Calculated properties

r2SCAN+U gives NaPb2Mg2V3O12 (space group I41/acd) a bulk modulus of 100 GPa.
r2SCAN gives Ac2PdHg (space group No. 225) a bulk modulus of 57 GPa.